{"compound": "GaN", "space_group": "P63mc, no. 186", "method": "DFT-r2SCAN", "shear modulus [GPa]": 47, "elastic modulus [GPa]": 115, "expt.": "GaN (hexagonal, P63mc): shear modulus 121 GPa (Voigt average of measured single-crystal stiffnesses); GaN (wurtzite, P63mc): Young's modulus 287 GPa"}
{"compound": "CuO2Pt", "space_group": "Pmna, no. 53", "method": "r²SCAN+U", "shear modulus [GPa]": 45, "elastic modulus [GPa]": 125}
{"compound": "Ca6O12Pd3Pt", "space_group": "P-1, no. 2", "method": "DFT-r2SCAN", "shear modulus [GPa]": 48, "elastic modulus [GPa]": 127}
{"compound": "HfTiTa2Al3", "space_group": "P-6m2", "method": "DFT-r2SCAN", "shear modulus [GPa]": 101, "elastic modulus [GPa]": 248}
{"compound": "C15 LaMg2", "space_group": "Fd-3m, no. 227", "method": "DFT-r2SCAN", "shear modulus [GPa]": 22, "elastic modulus [GPa]": 55}
{"compound": "Ag2GeLi", "space_group": "Fm-3m, no. 225", "method": "DFT-r2SCAN", "shear modulus [GPa]": 25, "elastic modulus [GPa]": 67}
{"compound": "Sc2IrIn", "space_group": "Fm-3m", "method": "r²SCAN+rVV10", "shear modulus [GPa]": 42, "elastic modulus [GPa]": 113}
{"compound": "AgCdCs4SbSn", "space_group": "Cm, no. 8", "method": "r²SCAN+rVV10", "shear modulus [GPa]": 6, "elastic modulus [GPa]": 15}
{"compound": "Ni6O8Si", "space_group": "Fm-3m, no. 225", "method": "r²SCAN+U", "shear modulus [GPa]": 106, "elastic modulus [GPa]": 269}
{"compound": "LiRuO3", "space_group": "R3c", "method": "DFT-r2SCAN", "shear modulus [GPa]": 99, "elastic modulus [GPa]": 247}
{"compound": "ordered W0.75Mo0.25Te2", "space_group": "P63/mmc, no. 194", "method": "r²SCAN+rVV10", "shear modulus [GPa]": 32, "elastic modulus [GPa]": 75}
{"compound": "Al5Co6Ge", "space_group": "Cmmm, no. 65", "method": "DFT-r2SCAN", "shear modulus [GPa]": 121, "elastic modulus [GPa]": 299}